Simulation summary

We ran r²SCAN on Ba₂BiSbO₆ [C2/m] (under uniaxial strain of +1% in the [100] direction) and found that its energy relative to the unstrained cell is 0.828 meV/atom and its uniaxial stress, positive in tension is 1.670 GPa.

When Cu2ZnSiS2Se2 [Fmm2] (at 4 GPa) is calculated with rev-vdW-DF2, the volume is 18.8 Å³ per atom.

When La2CuGeAl6 [P4mm] is calculated with WC, the formation energy is -0.45 eV per atom.

When ScAlN2 [P3m1] is calculated with r²SCAN, the lowest optical phonon at the zone centre (negative if imaginary) is 211.7 cm⁻¹, the mean lattice thermal conductivity at 300 K is 71.63 W/(m K), the lattice thermal conductivity across the c axis at 300 K is 78.79 W/(m K), the lattice thermal conductivity along the c axis at 300 K is 57.31 W/(m K) and the mean lattice thermal conductivity at 300 K with a single isotope of each element is 71.66 W/(m K).